crystal, system, method, remark, final-state contribution to the O 1s core-level shift relative to the substrate peak [eV]
"(0001)-oriented wurtzite-phase ZnO, surface-hydroxylated to 5.6 bridging OH groups/nm²", "surface O atom (bonded to H and Zn, and to Zr of the adsorbate; donating an H bond to O; 0.6 Å above the adsorbate-free surface's top heavy atom) beside the adsorbed product of the step O-H* + ZrCp(NMe2)3 → O-Zr(C5H5)(NMe2)2* + HNMe2, coverage 0.92 per nm²", r2SCAN ΔSCF on r2SCAN+rVV10 geometries, "its lab check passed, but had no case like this; the slab has an unscreened polarization field; the product may have lower forms", 0.74